a-SiO2 with an OH site density of 4.1 sites/nm², MoO2Cl2 adsorbed on a full inhibitor layer of dichlorodimethylsilane (bound by SiMe2Cl2 + H* → SiC2H6Cl* + HCl; 2.8 per nm²), less one molecule per cell,, 1.45 nm² cell, gas at 10 Pa by transition-state theory on HSE06-D3(BJ)//r2SCAN+rVV10 (remark: not checked against measurements; one patch of a glass that a learned potential made; the slab has a lower form; with estimated vibrations) => log10 of the equilibrium site occupancy (fraction of sites) by the intact molecule at 400 °C, neglecting reactions -7.5
one Mg atom filling a monovacancy 2.2 Å beneath the Rh(111) surface by rev-vdW-DF2 (remark: this method missed its lab check on pure metals) => Mg-for-Rh substitution energy vs. solid magnesium and rhodium -0.95 eV, energy of the impurity at this site relative to the same kind of site 4.3 Å deep (negative means more stable here) -0.39 eV
Al(C2H5)2Br adsorbed on Al-terminated Al3Ta(110) by rev-vdW-DF2 (remark: this method missed its lab check on binding energies; some starts fell apart, so it may be short-lived) => harmonic Gibbs free energy of adsorption at 10 Pa and 200 °C -0.34 eV, harmonic Gibbs free energy of adsorption at 10 Pa and 300 °C -0.06 eV, harmonic Gibbs free energy of adsorption at 10 Pa and 400 °C 0.22 eV
hydroxylated monoclinic HfO2(-111), with 2.3 terminal OH and 2.3 bridging OH per nm², band of the bend of OH bonded to two Hf (the higher in wavenumber of 2 such; one mode per cell) at the reacting site after the step O-H* + SiMe2(NMe2)2 → O-SiMe2(NMe2)* + HNMe2, 1.3 nm² cell by GGA-PBEsol (remark: not checked against measurements; the product may have lower forms; rough, from few k-points) => in-plane IR intensity per cell (x + y) 150 km/mol
melt-quenched amorphous InGaZnO4 (quench rate 270 K/ps), O atom (neighbours Ga at 1.85 Å (which has 4 O), Ga at 1.85 Å (4 O), In at 2.26 Å (5 O); 2.37 Å from the defect) at an O vacancy (charge +2; the missing O was bonded to 2 Ga and 1 Zn; nearest metals Ga at 2.1 Å, Ga at 2.7 Å, Zn at 2.7 Å, Ga at 3.4 Å and Zn at 3.9 Å) by LAK ΔSCF on r2SCAN geometries (remark: not checked against measurements; a learned potential made the glass; without the cell's charged background, about 0.2 eV higher per unit of positive charge) => EB(O 1s) − ⟨EB(O 1s, defect-free film)⟩ 1.03 eV
amorphous ZrO2 film with TiN(001) top and bottom electrodes and 5.2 × 10¹⁴ cm⁻² of extra oxygen, O atom (bonded to 2 Ti at 1.90 to 2.03 Å and 1 Zr at 2.11 Å; 1.8 Å into the amorphous ZrO2 from the electrode's outer plane) in a stack by PBEsol ΔSCF on r2SCAN geometries (remark: atoms' shifts narrowly missed their lab check; one small model of the interface; the shift's zero is unsure by a few tenths of an eV) => EB − ⟨EB⟩ for O 1s (average taken in amorphous ZrO2, 3–5.5 Å from the metal) -0.42 eV, O 1s core-level shift in the initial-state approximation with respect to the mean line in the amorphous ZrO2 between 3 and 5.5 Å from the metal 0.17 eV, O 1s final-state shift vs. the mean BE in a-ZrO2 at 3–5.5 Å from the metal -0.59 eV
gaseous IrF2(NH2), name: amidodifluoroiridium by B2GP-PLYP-D3(BJ)//ωB97X-D3(BJ) (remark: not checked against measurements; spin-contaminated) => vertical ionization energy 9.21 eV, IP_ad 9.13 eV
single cobalt adatom supported on monolayer HfS2 in the 1T phase by r2SCAN+rVV10 (remark: this method missed its lab check on barriers; may depend on the cell and k-mesh; assumes that the spin changes freely along the path) => minimum activation energy for surface diffusion by hopping 0.850 eV
non-crystalline AlN, reaction Al-N + HBr → Al-Br + H-N of one molecule with one Al-N bond, mean over 3 typical bonds by r2SCAN+rVV10 (remark: this method missed its lab check on reaction energies; a learned potential made the glass; the search is unsure in glasses with a metal; at some sites the attacked bond doesn't fully break; at some sites it includes a lasting rearrangement of the glass) => net reaction energy E_rxn (reference: molecule in vacuum and empty glass matrix, negative values favorable) 3.51 eV
one K atom on free-standing monolayer GaS with one S vacancy in the upper face by HSE06+rVV10 on r2SCAN+rVV10 geometries (remark: not checked against measurements; may not be converged) => penetration barrier from above, relative to the landing site 3.64 eV, penetration barrier from below, relative to the landing site 3.71 eV
N at the Σ5 (210)[001] symmetric tilt grain boundary in bcc W, one solute atom per 0.90 nm² by r²SCAN (remark: only its sign was checked against measurements) => change in Griffith work of interfacial separation per solute atom (Rice-Wang, negative if embrittling), solute kept at the site where cleavage finds it -0.88 eV, work of separation with solute minus that without, per area (solute not moved to another surface site after cleavage) -0.16 J m-2
hexagonal Co [#194], isolated [2-1-10] nanowire with a diameter of 0.87 nm, made, 14 atoms per repeat, 300 K, current along the wire by RPBE on rescaled PBEsol geometries (remark: not checked against measurements) => conductance in the ballistic limit 10.6 G₀, ballistic conductance per unit area 1.33 ×10¹⁵ S/m², ballistic conductance per unit area normalised by its bulk value 1.25, σ/σ_bulk in the constant relaxation time approximation with τ = τ_bulk 1.26, majority-spin ballistic conductance fraction G_maj/(G_maj + G_min) 42 %
amorphous 1:3:6 indium-gallium-zinc oxide, 7 In atoms, defect-free, quenched sample 3 by r2SCAN with semicore states (remark: such values missed their lab check, which had only other elements; a learned potential made the glass) => mean absolute C_Q(¹¹⁵In) (all sites) 262 MHz, ¹¹⁵In QCC C_Q (mean magnitude over the 5 atoms with an oxygen coordination number of 5) 266 MHz
reaction Co(tmeda)* → Co* + tmeda* on Si-terminated CoSi2(111) precovered with 2.7 Co per nm², 1.12 nm² cell, tmeda: tetramethylethylenediamine by harmonic transition-state theory on r2SCAN+rVV10//rev-vdW-DF2 (remark: the same calculation in rev-vdW-DF2 missed its lab check on clean surfaces' barriers; may include the slab's own magnetism; the barrier may be far too high, as the path may not begin at the reactant's lowest pose) => 200 °C forward rate constant, log10(k/s⁻¹) -1.7, 300 °C forward rate constant, log10(k/s⁻¹) 1.0, 400 °C forward rate constant, log10(k/s⁻¹) 2.9, base-10 logarithm of the per-site reverse rate constant in s⁻¹ at 300 °C and unit coverages 1.3
Co/Si-terminated CoSi(100) with adsorbed CH3CH2CH2CH3 by RPBE//rev-vdW-DF2 (remark: the same calculation in rev-vdW-DF2 missed its lab check) => adsorption energy E_ads (negative = bound) 0.19 eV, formation energy relative to CH4(g) and H2(g) 2.57 eV
gas-phase reaction BaEt2 → BaEt + Et by a collision-limit estimate on PBE0-D3(BJ) (remark: not checked against measurements) => log10 of an upper bound on the high-pressure rate constant in s⁻¹ at 200 °C 0.1, log10 of an upper bound on the high-pressure rate constant in s⁻¹ at 300 °C 3.4, log10 of an upper bound on the high-pressure rate constant in s⁻¹ at 400 °C 5.8
layered hexagonal phase of AlN with a scandium cation fraction of 25%, constrained to stay flat, clamped to the wurtzite phase's (0001) plane at -1% biaxial strain, one quasi-random Al36Sc12N48 cell by r²SCAN (remark: not checked against measurements) => energy relative to the wurtzite film 364.7 meV per formula unit
gas-phase reaction SnMe3(GeH3) → SnMe3 + GeH3 by a collision-limit estimate on ωB97M-V//PBE0-D3(BJ) (remark: not checked against measurements) => log10 of an upper bound on the high-pressure rate constant in s⁻¹ at 200 °C -11.1, log10 of an upper bound on the high-pressure rate constant in s⁻¹ at 300 °C -6.0, log10 of an upper bound on the high-pressure rate constant in s⁻¹ at 400 °C -2.4
B19 MoIr, r2SCAN structure, axes b < a < c by PBEsol + Boltzmann transport with a constant relaxation time (remark: the same calculation in r2SCAN missed its lab check on Hall coefficients for a constant mean free path) => ordinary RH (B ∥ a, B → 0, 295 K) 2.16 ×10⁻¹⁰ m³/C, initial slope dρ_H/dB of the ordinary Hall resistivity for B ∥ b at 295 K (negative if electron-like) 2.74 ×10⁻¹⁰ m³/C, RH (ordinary, B → 0, B ∥ c, T = 295 K, negative if electron-like) 1.30 ×10⁻¹⁰ m³/C, direction-averaged ordinary low-field Hall coefficient RH at 295 K (negative for electrons) 2.07 ×10⁻¹⁰ m³/C
GeH4 adsorbed on the bare (111) facet of Ir, coverage 0.98 per nm², reacted: split into GeH (on Ir) and 3 × H (on Ir), 3 Ge-H bonds opened by RPBE => length of the shortest adsorbate-to-surface Ge-Ir bond 2.42 Å
bare Cu(111), reaction HfCl4 → HfCl3* + Cl* at a full inhibitor layer of pyridine (bound by pyridine → C5H4N* + ½ H2; 4.7 per nm²), 1.48 nm² cell by r2SCAN+rVV10 (remark: not checked against measurements; the inhibitors move aside, over an unknown barrier) => TS energy relative to separated reactants 0.48 eV, transition-state energy relative to the adsorbed state 0.87 eV, shift of the transition-state energy by the inhibitor, inhibited less uninhibited surface, each at its best site 1.59 eV, ΔEr for forming the adsorbed products from the non-interacting reactants 0.29 eV
amorphous Si3N4 with 4.3×10¹⁴ cm⁻² NH2 and 4.3×10¹⁴ cm⁻² NH, reaction Mo(CO)6 → Mo(CO)5* + CO at a full inhibitor layer of benzotriazole (bound by benzotriazole + NH2* → C6H4N3* + NH3; 3.4 per nm²), less one molecule per cell,, 1.16 nm² cell, gas at 10 Pa by transition-state theory on HSE06-D3(BJ)//r2SCAN+rVV10 (remark: not checked against measurements; its edge-sharing tetrahedra may be unusually reactive; one patch of a glass that a learned potential made; the slab has a lower form; with estimated vibrations) => log10 of the site-normalised net rate (s⁻¹) at 150 °C, parallel reactions not considered -12.5, log10 of the site-normalised net rate (s⁻¹) at 250 °C, parallel reactions not considered -10.3, log10 of the site-normalised net rate (s⁻¹) at 350 °C, parallel reactions not considered -8.8
initially bare monoclinic ZrO2 (-111) surface after exchanging 5.3 O nm⁻² for 2 F apiece, reaction O(surface) + 2 HF(g) → 2 F(surface) + H2O(g), 1.33 nm² cell by RPBE//r2SCAN+rVV10 (remark: not checked against measurements) => mean energy of reaction for building up this coverage from zero -1.47 eV, average ΔE of reaction over the coverage range from 3.0 per nm² to the present coverage -1.23 eV
an extra Al atom in amorphous silicon oxycarbide with 9% C and no H, Fermi level at mid-gap by r²SCAN (remark: not checked against measurements; the glass is a bond-switching model) => most stable charge state 1 e
Ni_3 on NH-terminated TiN(111), NH filling every site of the next N layer, lowest form found, unreacted with the surface by r2SCAN+rVV10 (remark: this method missed its lab check; rests on an intact structure that is metastable against reacting with the surface; an idealized termination) => energy to remove one atom from the cluster as an isolated adatom 2.21 eV
gaseous VS2, name: vanadium disulfide by CCSD(T)//ωB97X-D3(BJ) (remark: not checked against measurements; not a one-electron transition, so may not be a spectrum's first strong band) => vertical photodetachment energy of the anion 2.91 eV
P42/nmc tetragonal HfO2 containing 6.25% tellurium on the metal sites, stress-free, one quasi-random Hf30Te2O64 cell by r²SCAN (remark: not checked against measurements; the tetragonal cell is distorted, and is tetragonal only on average) => direction-averaged optical permittivity 4.82
polar orthorhombic Pca2₁ HfO2 with La on an Hf site paired with a vacant O site at the 180° domain wall on (100), with the tetragonal pattern reversed and the polar layers in register, charge +1, defect at (0, 0, 0) and (0.25, -0.25, -0.25) of the non-polar parent's cell, 3-fold O site, one defect per 51 Å² of wall, wall moving with oxygen crossing the cation plane by r2SCAN+rVV10 (remark: not checked against measurements; the wall slides freely from some places; uncorrected for its images' field, which can attract the wall) => overall energy barrier for the domain wall to pass the defect, easier direction 1.079 eV, ΔE_barrier for the DW to pass the defect, overall, harder direction 1.416 eV
single Cu adatom on F-terminated Si(111) (one F per surface Si atom) by rev-vdW-DF2 (remark: the same calculation in r2SCAN+rVV10 missed its lab check on metal adatoms; the adatom is metastable, as it's lower once it enters or rearranges the surface; an idealized termination) => ΔE_ads from the free atom (negative = exothermic) -1.537 eV
gas-phase reaction AlMe2Cl(NH2Me) → AlMe2Cl + MeNH2 by CCSD(T)//PBE0-D3(BJ) => bond dissociation enthalpy (BDE) at 298 K 129.7 kJ mol⁻¹
cubic RuSi [#221], carbon interstitial migration by RPBE + harmonic transition-state theory on rescaled r2SCAN geometries and vibrations (remark: not checked against measurements; most of the impurity would be trapped at vacancies, so a measured diffusivity would be lower) => log10 of the diffusion coefficient in m²/s at 100 °C -25.2, log10 of the diffusion coefficient in m²/s at 400 °C -16.7, log10 of the diffusion coefficient in m²/s at 800 °C -12.8, diffusion activation energy Q (from the slope of the Arrhenius plot at 400 °C) 1.41 eV, common logarithm of the diffusion frequency factor D₀ in m²/s at 400 °C -6.1
the reaction SiF* + H* → HF* + Si* on Mo(110) by optB88-vdW//rev-vdW-DF2 (remark: not checked against measurements) => reaction energy with each species adsorbed separately 1.91 eV